DFT results

At the r2SCAN+rVV10 level, Pd(100) slab, initially bare, with Cl surface coverage of 19.8 atoms per square nanometre (1.21 nm² cell) (remark: a rebuilt layer, which a real surface needn't reach; its electronic state is in doubt; r2SCAN+rVV10's magnetism here may be an artefact) shows a Q_Bader (mean) of added Cl bound to 2 Pd of -0.35 e and a d(Cl-Pd), mean for added Cl bonded to 2 Pd of 2.331 angstrom.
At the r2SCAN+rVV10 level, hydroxylated α-Al2O3(1-102), with 4.1 terminal OH and 4.1 bridging OH per nm², after adsorbing 6.6 HCl per nm² (1.22 nm² cell) (remark: a rebuilt layer, which a real surface needn't reach; the starting surface has a lower form) shows a Q_Bader (mean) of added H bound to 1 O of 0.63 e and a d(H-O), mean for added H bonded to 1 O of 0.982 angstrom.
According to r2SCAN+rVV10, Al(100) slab, initially bare, with S surface coverage of 3.1 atoms per square nanometre (1.27 nm² cell) (remark: a rebuilt layer, which a real surface needn't reach) has a Q_Bader (mean) of added S bound to 3 Al of -1.63 e and a d(S-Al), mean for added S bonded to 3 Al of 2.317 angstrom.
At the r2SCAN+rVV10 level, Ir(100) slab, initially bare, with N surface coverage of 6.8 atoms per square nanometre (1.18 nm² cell) shows a Q_Bader (mean) of added N bound to 3 Ir of -0.81 e and a d(N-Ir), mean for added N bonded to 3 Ir of 1.955 angstrom.
According to r2SCAN+rVV10, Ge(110):H (one H per top Ge atom) after 4.4 nm⁻² of the H is displaced by Cl (1.36 nm² cell) has a Q_Bader (mean) of added Cl bound to 1 Ge of -0.56 e and a d(Cl-Ge), mean for added Cl bonded to 1 Ge of 2.187 angstrom.
At the r2SCAN+rVV10 level, a reorganized form of the bare monoclinic ZrO₂ (001) facet after HBr adsorption to a coverage of 8.4 nm⁻² (1.07 nm² cell) (remark: a rebuilt layer, which a real surface needn't reach) shows a Q_Bader (mean) of added Br bound to 1 Zr of -0.61 e and a d(Br-Zr), mean for added Br bonded to 1 Zr of 2.660 angstrom.
At the r2SCAN+rVV10 level, initially clean β-Si₃N₄(101̄0) with 0.8 N/nm² replaced by Br (3 Br per N) (1.32 nm² cell) (remark: a rebuilt layer, which a real surface needn't reach) shows a Q_Bader (mean) of added Br bound to 1 Si of -0.72 e and a d(Br-Si), mean for added Br bonded to 1 Si of 2.203 angstrom.
At the r2SCAN+rVV10 level, amorphous Si2N2O with 1.7 NH2, 3.4 OH and 3.4 NH per nm², after adsorbing 3.4 HCl per nm² (1.18 nm² cell) (remark: a rebuilt layer, which a real surface needn't reach; one patch of a glass that a learned potential made; the starting surface has a lower form) shows a Q_Bader (mean) of added H bound to 1 N of 0.48 e and a d(H-N), mean for added H bonded to 1 N of 1.044 angstrom.
At the r2SCAN+rVV10 level, the AlN (0001) face bearing H₂O on one in four first-layer Al atoms and OH on all the others, once it has adsorbed 8.0 HF/nm² (1.00 nm² cell) (remark: a rebuilt layer, which a real surface needn't reach; the polar slab has an unscreened field; the starting surface has a lower form) shows a Q_Bader (mean) of added F bound to 1 Al of -0.88 e and a d(F-Al), mean for added F bonded to 1 Al of 1.721 angstrom.
According to r2SCAN+rVV10, InGaZnO₄ (amorphous, initially bare) after HBr adsorption to a surface coverage of 7.7 per square nanometer (1.16 nm² cell) (remark: a rebuilt layer, which a real surface needn't reach; one patch of a glass that a learned potential made) has a Q_Bader (mean) of added Br bound to 1 In of -0.53 e and a d(Br-In), mean for added Br bonded to 1 In of 2.517 angstrom.
At the r2SCAN+rVV10 level, fluorinated bixbyite Y2O3(111), with 3.1 bridging F per nm², after adsorbing 0.5 HF per nm² (1.94 nm² cell) shows a mean atoms-in-molecules (AIM) charge on added F attached to 4 Y and sitting more than 0.6 Å below the highest of them of -0.84 e and a mean length of the bonds from added F to its Y neighbours (4 bonded, one or more over 0.6 Å higher than the F) of 2.324 angstrom.
At the r2SCAN+rVV10 level, initially bare NbN(100), after replacing 1.3 N per nm² by 3 F each (0.78 nm² cell) shows a Q_Bader (mean) of added F bound to 1 Nb of -0.67 e and a d(F-Nb), mean for added F bonded to 1 Nb of 1.900 angstrom.
At the r2SCAN+rVV10 level, GaN(101̄0) slab, initially bare, with Cl surface coverage of 4.1 atoms per square nanometre (0.99 nm² cell) shows a Q_Bader (mean) of added Cl bound to 1 N of -0.04 e and a d(Cl-N), mean for added Cl bonded to 1 N of 1.776 angstrom.
At the r2SCAN+rVV10 level, initially bare Si(111), with adatoms and rest atoms (2×2), after adsorbing 2.0 HCl per nm² (1.53 nm² cell) (remark: a rebuilt layer, which a real surface needn't reach) shows a Q_Bader (mean) of added H bound to 1 Si of -0.66 e and a d(H-Si), mean for added H bonded to 1 Si of 1.495 angstrom.
According to r2SCAN+rVV10, the clean (110) surface of rutile-phase GeO₂ following HCl adsorption to a coverage of 3.7 molecules/nm² (1.07 nm² cell) (remark: sensitive to the slab's thickness) has a Q_Bader (mean) of added H bound to 1 O of 0.64 e and a d(H-O), mean for added H bonded to 1 O of 0.988 angstrom.
At the r2SCAN+rVV10 level, the surface obtained from bare rutile SnO₂(110) by removing 3.1 O per nm² and incorporating 2 Br for every O lost (1.29 nm² cell) (remark: sensitive to the slab's thickness) shows a Q_Bader (mean) of added Br bound to 1 Sn of -0.51 e and a d(Br-Sn), mean for added Br bonded to 1 Sn of 2.518 angstrom.